{"formula": "triclinic Ir6RuFe2", "sg": "P-1", "xc": "DFT-r2SCAN", "modulus of rigidity (G) [GPa]": 155, "tensile modulus [GPa]": 398, "Poisson's ratio ν": 0.28, "density [g/cm3]": 18.4, "bulk modulus under hydrostatic loading [GPa]": 305, "A^U": 0.08}
{"formula": "monoclinic Ce5CmN6", "sg": "C2/m", "xc": "DFT-r2SCAN", "average volume per atom [Å³ per atom]": 16.3}
{"formula": "tetragonal In2AuPd2Mg5", "sg": "P4/mbm", "xc": "DFT-r2SCAN", "closest Mg–Pd contact distance [Å]": 2.62, "closest Mg–Au contact distance [Å]": 2.78, "closest Pd–In contact distance [Å]": 2.90}
{"formula": "Na8OI3Br3", "sg": "R-3m", "xc": "r²SCAN+rVV10", "number of electrons in occupied 2p states per O atom": 5.4, "centroid of the occupied O 2p PDOS (E_VBM = 0) [eV]": -0.16, "number of electrons in occupied 5p states per I atom": 5.7, "centroid of the occupied I 5p PDOS (E_VBM = 0) [eV]": -1.72, "number of electrons in occupied 4p states per Br atom": 5.7, "centroid of the occupied Br 4p PDOS (E_VBM = 0) [eV]": -2.50}
{"formula": "rhombohedral MnBi3Ag3Se8", "sg": "R-3m", "xc": "r²SCAN+rVV10", "elastic stiffness C11 [GPa]": 92.4, "elastic stiffness C12 [GPa]": 42.4, "elastic stiffness C13 [GPa]": 42.5, "elastic stiffness C33 [GPa]": 70.5, "elastic stiffness C44 [GPa]": 18.6, "elastic stiffness C14 [GPa]": -4.3}
{"formula": "triclinic C11H5F4NO", "sg": "P-1", "xc": "r²SCAN+rVV10", "CBM effective mass [m_0]": 5.60}
{"formula": "UAu2", "sg": "P6/mmm", "xc": "DFT-r2SCAN", "mean net atomic charge of U from Bader analysis [e]": 1.52, "mean net atomic charge of Au from Bader analysis [e]": -0.76}
{"formula": "monoclinic SnAuSe4", "sg": "C2/m", "xc": "r²SCAN+rVV10", "electric field gradient Vzz at Sn [×10²¹ V/m²]": 4.52, "ηQ(Sn)": 0.03}
{"formula": "cubic Co7Si", "sg": "Fm-3m", "xc": "DFT-r2SCAN", "average volume per atom [Å³ per atom]": 10.8}
{"formula": "tetragonal ThSiTe", "sg": "I4/mmm", "xc": "r²SCAN+rVV10", "ε″ (interband, 0.5 eV)": 14, "ε″ (interband, 0.75 eV)": 3.6, "ε″ (interband, 1 eV)": 3.2, "ε″ (interband, 1.25 eV)": 5.3, "ε″ (interband, 1.5 eV)": 8.0, "ε″ (interband, 2 eV)": 8.7}
{"formula": "tetragonal RhV3Nb4", "sg": "P4/mmm", "xc": "DFT-r2SCAN", "ρλ along the worst axis [×10⁻¹⁶ Ω m²]": 15.3}
{"formula": "triclinic C13H14N4O4", "sg": "P-1", "xc": "r²SCAN+rVV10", "closest H–N contact distance [Å]": 1.02, "closest C–H contact distance [Å]": 1.08, "closest H–O contact distance [Å]": 1.10, "closest O–N contact distance [Å]": 1.22, "closest C–O contact distance [Å]": 1.23, "closest C–N contact distance [Å]": 1.33}
{"formula": "trigonal Ni2HgF6", "sg": "P-31m", "xc": "r²SCAN+U shifted to the HSE06 gap", "n(0)": 1.63, "ε∞": 2.65, "n(589 nm)": 1.65, "zero-frequency electronic birefringence Δn(0)": 0.008, "birefringence (λ = 589 nm)": 0.008, "Abbe number Vd": 36}
{"formula": "Ni3Bi2Se2", "sg": "C2/m", "xc": "DFT-r2SCAN", "R at λ = 450 nm [%]": 50, "R at λ = 550 nm [%]": 51, "R at λ = 633 nm [%]": 52, "R at λ = 650 nm [%]": 53}
{"formula": "C12H10Mn2N4O10", "sg": "P21/c", "xc": "r²SCAN+rVV10", "CB effective mass mn* within the layers [m_0]": 20, "conduction-band density-of-states effective mass [m_0]": 11, "conduction-band effective DOS at 300 K [cm⁻³]": 9.1e+20, "gap to the next-higher conduction band in the same spin channel [eV]": 0.00, "valence band DOS mass [m_0]": 24, "effective valence band density of states (300 K) [cm⁻³]": 3e+21}
{"formula": "orthorhombic Zr2CuNaSe5", "sg": "Cmcm", "xc": "r²SCAN shifted to the HSE06 gap", "refractive index n along [100] at λ = 589 nm": 3.53, "refractive index for 589 nm light polarised parallel to the b-axis": 2.97, "refractive index along the c axis at 589 nm": 4.13}
{"formula": "tetragonal Gd4Si2O7Se3", "sg": "I41/amd", "xc": "r²SCAN shifted to the HSE06 gap", "index of refraction at 589 nm for light polarized perpendicular to the c-axis": 2.34, "refractive index along the c axis at 589 nm": 2.33}
{"formula": "rhombohedral AlGa2Pd4Ca", "sg": "R-3m", "xc": "DFT-r2SCAN", "mean net atomic charge of Ca from Bader analysis [e]": 1.42, "mean net atomic charge of Pd from Bader analysis [e]": -1.02, "mean net atomic charge of Ga from Bader analysis [e]": 0.35, "mean net atomic charge of Al from Bader analysis [e]": 1.95}
{"formula": "orthorhombic W3O8", "sg": "Cmmm", "xc": "r²SCAN+U", "Pugh's ductility index (B/G)": 1.93, "longitudinal speed of sound [km/s]": 7.41, "transverse sound velocity [km/s]": 4.10, "mean sound velocity vm [km/s]": 4.57, "Debye temperature θD [K]": 603, "theoretical minimum κL [W/m·K]": 1.7}
{"formula": "orthorhombic La5P4Se", "sg": "Immm", "xc": "r²SCAN+rVV10", "remark": "metallic, and in good metals electrons carry most of the heat", "Pugh's ductility index (B/G)": 1.66, "longitudinal speed of sound [km/s]": 5.13, "transverse sound velocity [km/s]": 2.96, "mean sound velocity vm [km/s]": 3.29, "Debye temperature θD [K]": 323, "theoretical minimum κL [W/m·K]": 0.67}
{"formula": "orthorhombic MgKRbH4", "sg": "Cmcm", "xc": "DFT-r2SCAN", "energy above the convex hull [meV atom⁻¹]": 3, "cohesive energy [eV atom⁻¹]": 2.14, "density [g/cm3]": 2.20}
{"formula": "tetragonal Pd4La2GeAs3", "sg": "P-4m2", "xc": "DFT-r2SCAN", "ratio of absorption cross-section to particle volume for a small sphere suspended in water at wavelengths of 400 to 700 nm [μm²/μm³]": 18, "ratio of absorption cross-section to particle volume for a small sphere suspended in water at wavelengths of 700 to 1350 nm [μm²/μm³]": 8.1}
{"formula": "orthorhombic VTaP", "sg": "Pnma", "xc": "DFT-r2SCAN", "number of electrons in occupied 5d states per Ta atom": 4.2, "normalized first moment of the occupied Ta 5d projected density of states about EF [eV]": -3.42, "number of electrons in occupied 3d states per V atom": 4.1, "normalized first moment of the occupied V 3d projected density of states about EF [eV]": -2.42, "number of electrons in occupied 3p states per P atom": 3.6, "normalized first moment of the occupied P 3p projected density of states about EF [eV]": -5.69}
{"formula": "RbAgB2Cl8", "sg": "R-3", "xc": "r²SCAN+rVV10", "electric field gradient Vzz at Rb [×10²¹ V/m²]": -0.111, "ηQ(Rb)": 0.00, "Rb quadrupolar coupling constant CQ (absolute value) [MHz]": 0.359, "Rb NQR frequency ν_NQR (highest line) [MHz]": 0.179, "electric field gradient Vzz at Ag [×10²¹ V/m²]": -1.17, "ηQ(Ag)": 0.00}
{"formula": "tetragonal TcCs2Cl5F", "sg": "I4mm", "xc": "r²SCAN+rVV10", "mean net atomic charge of Cs from Bader analysis [e]": 0.88, "mean net atomic charge of Tc from Bader analysis [e]": 1.85, "mean net atomic charge of Cl from Bader analysis [e]": -0.59, "mean net atomic charge of F from Bader analysis [e]": -0.67}
{"formula": "orthorhombic Sn2Ni3Sr2", "sg": "Pmma", "xc": "DFT-r2SCAN", "number of electrons in occupied 3d states per Ni atom": 9.0, "normalized first moment of the occupied Ni 3d projected density of states about EF [eV]": -1.53, "number of electrons in occupied 5s states per Sn atom": 1.6, "normalized first moment of the occupied Sn 5s projected density of states about EF [eV]": -7.72, "number of electrons in occupied 5p states per Sn atom": 3.6, "normalized first moment of the occupied Sn 5p projected density of states about EF [eV]": -2.55}
{"formula": "hexagonal SnCuSc", "sg": "P63mc", "xc": "DFT-HSE06", "calculated electronic band gap [eV]": 0.00}
{"formula": "tetragonal ordered Mg0.2Zn0.8Ni", "sg": "P4/mmm", "xc": "DFT-r2SCAN", "free-carrier plasma frequency [eV]": 5.61, "Fermi velocity vF (rms) [×10⁵ m/s]": 7.05, "ρλ [×10⁻¹⁶ Ω m²]": 11.7, "smallest principal plasma frequency [eV]": 5.43, "plasma frequency along the direction where it is highest [eV]": 5.96, "resistivity–mean free path product along the best axis [×10⁻¹⁶ Ω m²]": 10.1}
{"formula": "Rb3Au3Cl8", "sg": "C2/c", "xc": "r²SCAN+rVV10", "elastic stiffness C46 [GPa]": -3.9}
{"formula": "orthorhombic SnZn6Ag6", "sg": "Immm", "xc": "DFT-r2SCAN", "ε″ (interband, 3 eV)": 9.8, "ε″ (interband, 5 eV)": 3.3}
{"formula": "tetragonal Sn2NbTiSb2", "sg": "P4mm", "xc": "DFT-r2SCAN", "free-carrier plasma frequency [eV]": 2.61, "Fermi velocity vF (rms) [×10⁵ m/s]": 4.12, "ρλ [×10⁻¹⁶ Ω m²]": 30.7, "smallest principal plasma frequency [eV]": 1.36, "plasma frequency along the direction where it is highest [eV]": 3.05, "resistivity–mean free path product along the best axis [×10⁻¹⁶ Ω m²]": 22.8}
{"formula": "ZrCl3", "sg": "P63/mcm", "xc": "r²SCAN+rVV10", "R at λ = 450 nm [%]": 8, "R at λ = 550 nm [%]": 32, "R at λ = 633 nm [%]": 36, "R at λ = 650 nm [%]": 37}